{"compound": "Ta3Ni", "space_group": "Pm-3n", "method": "r²SCAN", "frequency of the lowest Γ-point optical mode (negative values denote imaginary frequencies) [cm-1]": 91.03}